First-principles data

[SevenNet-l3i5 (machine-learned potential)] lead gallium oxide Pb2Ga2O5 [Immm]: ΔH_f = -1.27 eV/atom
[PET-MAD-S 1.6 (machine-learned potential)] CdTiWO6 [P-31c]: Hill shear modulus = 53.47 GPa, modulus of elasticity (Hill average) = 141.5 GPa, single-crystal elastic constant C11 = 290.2 GPa, single-crystal elastic constant C12 = 152.1 GPa, single-crystal elastic constant C13 = 79.40 GPa, single-crystal elastic constant C33 = 133.5 GPa